* MoO₁₀TiV₂ in P4/n: G0W0 from r²SCAN calculated direct–fundamental quasiparticle gap difference (G₀W₀, electron–hole interaction neglected) 0.00 eV
* Br₄Li₂Mg in Fmmm: G0W0 from r²SCAN calculated direct–fundamental quasiparticle gap difference (G₀W₀, electron–hole interaction neglected) 0.09 eV
* Ca₄H₈N₂ in Cm: G0W0 from r²SCAN calculated direct–fundamental quasiparticle gap difference (G₀W₀, electron–hole interaction neglected) 0.93 eV
* Sn3Si2O(PO4)6 in R-3: G0W0 from r²SCAN calculated direct–fundamental quasiparticle gap difference (G₀W₀, electron–hole interaction neglected) 0.00 eV
* NdO₆SbTi in P1̄: G0W0 from r²SCAN (remark: 4f levels left out) calculated direct–fundamental quasiparticle gap difference (G₀W₀, electron–hole interaction neglected) 0.00 eV
* smithsonite (zinc carbonate) in R3̄c: G0W0 from r²SCAN calculated direct–fundamental quasiparticle gap difference (G₀W₀, electron–hole interaction neglected) 0.97 eV
* AlSSi₂ in P3̄m1: G0W0 from r²SCAN calculated direct–fundamental quasiparticle gap difference (G₀W₀, electron–hole interaction neglected) 0.74 eV
* I₂TeW₂ in Cmcm: G0W0 from r²SCAN calculated direct–fundamental quasiparticle gap difference (G₀W₀, electron–hole interaction neglected) 0.00 eV
* ZnGa2GeP4 in I-42m: G0W0 from r²SCAN calculated direct–fundamental quasiparticle gap difference (G₀W₀, electron–hole interaction neglected) 0.09 eV
* Ac₂HfMgS₆ in P2₁/c: G0W0 from r²SCAN calculated direct–fundamental quasiparticle gap difference (G₀W₀, electron–hole interaction neglected) 0.17 eV
* H₄LiY in Pban: G0W0 from r²SCAN calculated direct–fundamental quasiparticle gap difference (G₀W₀, electron–hole interaction neglected) 0.40 eV
* (SF6)(F2) in P-1: G0W0 from r²SCAN calculated direct–fundamental quasiparticle gap difference (G₀W₀, electron–hole interaction neglected) 0.00 eV
* TiSn3O8 in P2/c: G0W0 from r²SCAN calculated direct–fundamental quasiparticle gap difference (G₀W₀, electron–hole interaction neglected) 0.00 eV
* KSe₄TmZr in P1̄: G0W0 from r²SCAN (remark: 4f levels left out) calculated direct–fundamental quasiparticle gap difference (G₀W₀, electron–hole interaction neglected) 0.00 eV
* ordered K₀.₅Na₀.₅S₂ in I4̄2d: G0W0 from r²SCAN calculated direct–fundamental quasiparticle gap difference (G₀W₀, electron–hole interaction neglected) 0.09 eV
* sodium tantalate (NaTaO₃) in R3̄: G0W0 from r²SCAN calculated direct–fundamental quasiparticle gap difference (G₀W₀, electron–hole interaction neglected) 0.04 eV
* aluminum antimonate (AlSbO₄) in I4₁md: G0W0 from r²SCAN calculated direct–fundamental quasiparticle gap difference (G₀W₀, electron–hole interaction neglected) 0.00 eV
* IrS₆Sc₃ in Fdd2: G0W0 from r²SCAN calculated direct–fundamental quasiparticle gap difference (G₀W₀, electron–hole interaction neglected) 0.00 eV
* CrO₁₂P₂Sn₂ in P1̄: G0W0 from r²SCAN calculated direct–fundamental quasiparticle gap difference (G₀W₀, electron–hole interaction neglected) 0.00 eV
* calcium stannate (CaSnO₃) in Pnma: G0W0 from r²SCAN calculated direct–fundamental quasiparticle gap difference (G₀W₀, electron–hole interaction neglected) 0.11 eV
* Ruddlesden-Popper strontium orthotitanate: G0W0 from r²SCAN calculated direct–fundamental quasiparticle gap difference (G₀W₀, electron–hole interaction neglected) 0.29 eV